First-principles data

GaN, Ni at the Ga position by r²SCAN with HSE06 band edges (remark: less sure for a partly filled d or f shell; the host's gap may be too narrow; this method missed its lab check) → (0/−) acceptor level above the valence band 2.12 eV, (0/−) acceptor level below the conduction band 1.09 eV
the gas-phase dissociative electron attachment e⁻ + ScCl2(SH) → ScCl(SH)⁻ + Cl by r²SCAN-D4//ωB97X-D3(BJ) (remark: not checked against measurements) → thermochemical onset at 0 K 3.95 eV
amorphous In-Ga-Zn oxide (In:Ga:Zn = 2:1:3), O atom (bonded to 1 In, 1 Ga and 2 Zn; 3.18 Å from the defect) at an O vacancy holding one H (charge -1; as H on metal; the missing O was bonded to 2 In and 1 Zn; nearest metals Zn at 1.8 Å, In at 2.1 Å, In at 2.3 Å, In at 3.3 Å and In at 3.4 Å) by r2SCAN (remark: not checked against measurements; a learned potential made the glass; metals trap two of the electrons, and in HSE06 such forms are almost never as stable as charge +1; includes a lasting rearrangement of the glass; without the cell's charged background, about 0.2 eV higher per unit of positive charge; with the core hole its sign may differ) → O 1s binding energy shift in the initial-state approximation, relative to the O mean in the pristine film 0.02 eV, initial-state O 1s core-level binding energy shift relative to the same atom in the defect-free structure 0.09 eV
Si in Fd-3m, ordered alloy with germanium at a site fraction x = 1/16 on the silicon sublattice, F-43m Si15Ge cell, zero net charge, [111] tensile loading, transverse and shear stresses relaxed by PBEsol → Cauchy stress at 1% tensile strain 1.73 GPa, Cauchy stress at 2.5% tensile strain 4.25 GPa, Cauchy stress at 5% tensile strain 8.24 GPa, Cauchy stress at 7.5% tensile strain 11.8 GPa, Cauchy stress at 10% tensile strain 14.9 GPa, Cauchy stress at 12.5% tensile strain 17.5 GPa
gas-phase reaction BMe2(OEt) → BHMe2 + MeCHO by transition-state theory on ωB97M-V//PBE0-D3(BJ) (remark: not checked against measurements) → log10 of the high-pressure-limit unimolecular rate constant k∞ in s⁻¹ at 200 °C -11.2, log10 of the high-pressure-limit unimolecular rate constant k∞ in s⁻¹ at 300 °C -6.9, log10 of the high-pressure-limit unimolecular rate constant k∞ in s⁻¹ at 400 °C -3.8
CuAu-ordered GaAlAs2, Rh at the Ga position, alloy with ordered site occupancies, growth conditions best suited to forming the defect, μ_Rh − μ_Rh(elemental) = -1.3 eV, μ_Ga − μ_Ga(elemental) = -0.68 eV by r²SCAN with HSE06 band edges (remark: the defect may not keep this charge in a larger cell; not checked against measurements) → formation energy (charge -3, Fermi level at VBM) 7.84 eV
alpha-quartz SiO2 in P3_221, interstitial N, charge -2, spin 1/2, about C1 symmetry, nucleus: O with 2 Si at 1.71 to 1.76 Å, part of the defect, 2.14 Å from the atom with the most spin by HSE06 (remark: this charge is never the stable one) → Np↑ − Np↓ in the atom's PAW sphere 0.221 electrons
4H-SiC, Ag at the Si position, 4H phase, Si h-site, charge q = 0, 3 unpaired spins by r2SCAN → smallest eigenvalue of the on-site force-constant matrix of Ag 11.4 eV/Å², Ag self-force constant in the principal direction of intermediate stiffness 11.7 eV/Å², Ag self-force constant along the stiffest principal axis 11.7 eV/Å²
isolated slab with 6 metal-atom layers built from bulk P21/c HfO2 in the (-111) orientation, no surface passivation, Al incorporated on Hf sites of the uppermost cation layer, 2 per 44 Å² cell along with 1 oxygen vacancy by one-shot HSE06 on r²SCAN+rVV10 orbitals and geometries (remark: not checked against measurements; the k-mesh can miss a band edge) → vacuum level on the side nearer the dopants minus the valence band edge energy 7.77 eV, ionization energy (IE) on the side opposite the dopants 7.59 eV, electron affinity of the surface near the dopants 2.37 eV, E_vac − E_CBM at the far surface 2.20 eV, calculated bandgap energy (counting any surface states) 5.40 eV
gas-phase reaction SiH3Me + NH3 → SiH2Me(NH2) + H2 by r²SCAN-D4//PBE0-D3(BJ) → reaction enthalpy at 298 K -39.0 kJ mol⁻¹
hcp Ru Σ13 (31-40)[0001] symmetric tilt grain boundary containing N, Γ = 1/0.83 atoms/nm² by RPBE (remark: only its sign in r2SCAN was checked against measurements; the host has moments that may be an artifact) → Rice-Wang ΔW_sep per solute, most favorable free-surface site on either side of the fracture (< 0 embrittling) -1.31 eV
TiP2 in Pnma by RPBE//rev-vdW-DF2 (remark: not checked against measurements) → harmonic Gibbs free energy of formation at 200 °C from solid Ti and black phosphorus -0.786 eV per atom, harmonic Gibbs free energy of formation at 300 °C from solid Ti and black phosphorus -0.780 eV per atom, harmonic Gibbs free energy of formation at 400 °C from solid Ti and black phosphorus -0.775 eV per atom
lone Ag ad-atom on Mo(110) by r²SCAN+rVV10 → nearest-neighbor Mo distance at the lowest-energy site 2.74 angstrom, had at the global-minimum site (zero at the clean surface's outermost atom) 2.19 angstrom, Bader charge at the most stable site -0.25 e, adatom local spin magnetic moment, magnitude, by Hirshfeld analysis at the energetically most favorable site 0.00 μB
non-crystalline InGaZnO4 formed by cooling at 270 kelvin per picosecond, 24 Zn atoms, quenched, defect-free, sample ID 1 by LAK on r²SCAN geometries (remark: such values missed their lab check; a learned potential made the glass) → avg. ⁶⁷Zn QCC magnitude (C_Q, all sites) 24.4 MHz, mean abs(C_Q) of ⁶⁷Zn (21 sites, Zn–O CN = 4) 23.1 MHz
wurtzite BeO, Hf at the Be position, each chemical potential set to the energy per atom of the pure element by HSE06 (remark: a hybrid suits this metal reservoir poorly; not checked against measurements) → formation energy (charge -3, Fermi level at VBM) 32.39 eV, formation energy (charge -4, Fermi level at VBM) 40.82 eV
extra Ba atom in OSG (SiCOH) in which one quarter of the bridges are CH2, charge state 0, averaged over the lowest-energy site in each cell by r²SCAN+rVV10 on r²SCAN geometries (remark: not checked against measurements; the glass is a bond-switching model) → solution energy referenced to bulk Ba -0.53 eV, dissolution energy with respect to a free Ba atom -2.73 eV
isolated slab with 6 metal-atom layers built from bulk P21/c HfO2 in the (100) orientation, H2O coverage of 3 per 27 Å² on each side by r²SCAN+rVV10 (remark: not checked against measurements; some molecules are loosely bound and turn easily; sensitive to the arrangement of H) → magnitude of the vacuum-level offset between the two faces 1.23 eV, shift in bulk-based ionization potential from the bare-slab value (averaged over both surfaces) -0.82 eV
a-Si3N4 with an areal density of 4.3 per nm² for NH2 and 4.3 per nm² for NH, reaction Ru(tmm)(CO)3 → Ru(tmm)(CO)2* + CO (Ru(tmm)(CO)3 = tricarbonyl(trimethylenemethane)ruthenium) at a full inhibitor layer of benzenethiol (bound by PhSH + NH2* → C6H5S* + NH3; 3.4 per nm²), cell footprint 1.16 nm², gas pressure set to 10 Pa by transition-state theory on rev-vdW-DF2//r²SCAN+rVV10 (remark: not checked against measurements; a higher saddle may lie on the way; from a constrained structure, not a true saddle; its edge-sharing tetrahedra may be unusually reactive; one patch of a glass that a learned potential made; the slab has a lower form; with estimated vibrations) → log10 of the site-normalized net reaction rate in s⁻¹ at 150 °C, with competing channels neglected -32.9, log10 of the site-normalized net reaction rate in s⁻¹ at 250 °C, with competing channels neglected -26.7, log10 of the site-normalized net reaction rate in s⁻¹ at 350 °C, with competing channels neglected -22.4
clean TiN(100), reaction iPrOH → C3H7O* + H* (by C-H scission, on the surface's metal atoms; iPrOH = isopropanol), cell footprint 1.16 nm², gas pressure set to 10 Pa by transition-state theory on rev-vdW-DF2//r²SCAN+rVV10 (remark: this method missed its lab check on sticking probabilities; assumes that the H is carried off; its electronic state is in doubt; with estimated vibrations) → log10 of the site-normalized net reaction rate in s⁻¹ at 150 °C, with competing channels neglected -11.0, log10 of the site-normalized net reaction rate in s⁻¹ at 250 °C, with competing channels neglected -8.8, log10 of the site-normalized net reaction rate in s⁻¹ at 350 °C, with competing channels neglected -7.4, log10 of the site-normalized net reaction rate in s⁻¹ at 450 °C, with competing channels neglected -6.3
single molybdenum adatom at an A-type step, with its square microfacet, on Ir(111) by transition-state theory on RPBE with r²SCAN+rVV10's prefactor (remark: the same calculation in r2SCAN+rVV10 missed its lab check on barriers; the prefactor is assumed, and may be tenfold off) → Γex per path for step descent at 25 °C 700 s⁻¹, Γex per path for step descent at 100 °C 63000 s⁻¹, Γex per path for step descent at 250 °C 1.1e+07 s⁻¹, Γex per path for step descent at 400 °C 1.8e+08 s⁻¹
amorphous indium-gallium oxide (1:2 In:Ga), O atom (bonded to 2 In and 2 Ga; 2.61 Å from the defect) at interstitial H (charge -1; as H on metal; nearest metals Ga at 1.8 Å, In at 1.9 Å, In at 2.7 Å, Ga at 2.9 Å and Ga at 3.4 Å) by HSE06 on r²SCAN geometries (remark: such values missed their lab check; a learned potential made the glass; usually not the lowest form at this charge) → NQCC C_Q for ¹⁷O -2.16 MHz
the aqueous cleavage of the Si-O bond of SiF2-O in the ring SiF2O(SiH2O)3 (a cluster model of SiO2) by acid hydrolysis with H3O⁺, 3 further explicit waters, etchant at 1 mol/L, associative path by r²SCAN-D4/SMD//B3LYP-D4 (remark: this method missed its lab check; probably too high, as the hydronium must stay beside the bond) → Gibbs energy of activation at 25 °C taken as the largest increase from the reactants or any preceding minimum 76.1 kJ mol⁻¹, log10 of the Eyring rate constant per bond (s⁻¹) at 25 °C and 1 M etchant -0.5
fragmentation of surface-bound SiBr2N(CH3)2 into surface-bound N(CH3)2 and SiBr2 on the silicon-terminated (10-11) face of MoSi2 in its hexagonal form by rev-vdW-DF2 (remark: this method missed its lab check; the saddle has no imaginary mode on a rigid slab; the barrier may be too low, as DFT didn't follow the whole path) → forward barrier Ea,fwd, referenced to the adsorbed reactant 0.44 eV
ABC-type thermal ALD of Rh on Rh(111) (A = Rh(CH2CHCH2)3, B = HI, C = H2), doses: 10 Pa for 2 s then 100 Pa for 10 s then 100 Pa for 10 s, with 5 s purges by a mean-field microkinetic model on r²SCAN+rVV10//rev-vdW-DF2 (worse than guessing on published processes) (remark: this model missed its lab check; the model has no sink for the precursor's carbon, so any that stays limits growth; no sign that the precursor is stable; the slab's lower magnetic state isn't used) → maximum deposition temperature within the ALD window, scanned from 50 to 400 °C 400 °C
gas-phase dissociation ZnMe(NHMe) → ZnMe + NHMe by CCSD(T)//ωB97X-D3(BJ) (remark: not checked against measurements) → bond dissociation energy at 0 K 3.42 eV
alpha-Al2O3 in R-3c, Cr on Al's site, net spin 2 μB at charge +1 and 3 μB at charge 0 by DD-r²SCAN → (+/0) donor level above the valence band 1.94 eV, (+/0) donor level below the conduction band 8.21 eV
monoclinic As2Se3 in P21/c, interstitial Mo by r²SCAN+rVV10 (remark: the spin is unsure; a lower state may be missing) → on-site magnetic moment of Mo in the +2 charge state, integrated over the PAW sphere 1.79 μB, on-site magnetic moment of Mo in the +1 charge state, integrated over the PAW sphere 0.50 μB, on-site magnetic moment of Mo in the -1 charge state, integrated over the PAW sphere 0.84 μB, on-site magnetic moment of Mo in the -2 charge state, integrated over the PAW sphere 1.45 μB
fcc Cu Σ11 (332)[1-10] symmetric tilt grain boundary containing Ag solute, Γ = 1/1.20 atoms/nm² by r2SCAN (remark: only its sign was checked against measurements) → Rice-Wang change in work of separation per solute atom, solute left in its as-cleaved position (negative if embrittling) -0.12 eV, solute-induced change in work of separation, without solute migration to a more stable surface site -0.02 J/m²
CNH2* → NH2* + C* on Si-terminated CoSi2(111) by harmonic transition-state theory on optB88-vdW//rev-vdW-DF2 (remark: the same calculation in rev-vdW-DF2 missed its lab check on barriers; the surface itself rearranges) → log10 of the reverse rate constant in s⁻¹ at 300 °C, per site at unit coverages 3.5
gas-phase reaction Zr(nPr)(OMe)3 → ZrH(OMe)3 + propene by transition-state theory on PBE0-D3(BJ) (remark: not checked against measurements) → log10 of the high-pressure-limit unimolecular rate constant k∞ in s⁻¹ at 200 °C -1.5, log10 of the high-pressure-limit unimolecular rate constant k∞ in s⁻¹ at 300 °C 1.1, log10 of the high-pressure-limit unimolecular rate constant k∞ in s⁻¹ at 400 °C 2.9
gas-phase reaction B(nBu)Cl2 → BHCl2 + C4H8, C4H8: 1-butene by CCSD(T)//PBE0-D3(BJ) (remark: the same calculation in ωB97M-V missed its lab check) → HTS − H_reactants at 298 K, single step 158.1 kJ mol⁻¹
rutile TiO2 with 1 Ti replaced by In and 1 by Sb in a supercell of 8 formula units, energetically most favorable arrangement found, stress-free monoclinic cell (Cm), referred to ideal rutile axes with a ≤ b by PBEsol (remark: not checked against measurements; undoped rutile TiO2 comes out much too soft; includes local shifts around the defects) → mean Ti polar displacement along the a axis 0.050 angstrom, mean polar displacement Δ_Ti along b 0.050 angstrom, mean Ti polar displacement ⟨uc⟩ 0.071 angstrom